When O substituting for N at the Σ7 (21-30) twin boundary in WC-type TaN (most stable site, one solute atom per 0.90 nm²) is calculated with DFT-r2SCAN, the shortest O-Ta distance from the solute is 2.13 angstrom, the shortest O-N distance from the solute is 2.56 angstrom, the net Bader charge of the O solute is -1.32 e and the oxygen solute atomic volume from Voronoi analysis is 10.5 Å3.